He interstitial at the Si core of the vacancy-type Frank partial in silicon carbide [P6$_3$mc, #186] (4H, 1/4[0001] Burgers vector, ⟨11-20⟩ line, (0001) fault, lowest core configuration found, one defect per 12.3 Å of dislocation line) was studied in HSE06 on r2SCAN geometries (remark: not checked against measurements), where its stable q (core site, E$_F$ − E$_V$ = E$_g$/2) equals 0.00 e, its equilibrium charge state q in the bulk for E$_F$ = E$_{VBM}$ + E$_g$/2 equals 0.00 e and its charge transition level ε(+2/0) at the dislocation core, relative to the bulk VBM equals 0.83 eV.
Within HSE06 on r2SCAN geometries, Cr_Ge at the 30° Shockley partial in germanium [Fd-3m, #227] (Burgers vector 1/6⟨112⟩, line along ⟨110⟩, glide plane (111), core structure: glide set, with its core atoms paired along the line, one defect per 16.1 Å of line) (remark: not checked against measurements; an electronic state is unsure) is found to have a stable q (core site, E$_F$ − E$_V$ = E$_g$/2) of -1 e, an equilibrium charge state q in the bulk for E$_F$ = E$_{VBM}$ + E$_g$/2 of -1 e, a charge transition level ε(-1/-2) at the dislocation core, relative to the bulk VBM of 0.47 eV, a charge transition level ε(0/-1) in the bulk, relative to the VBM of 0.36 eV and a charge transition level ε(-1/-2) in the bulk, relative to the VBM of 0.74 eV.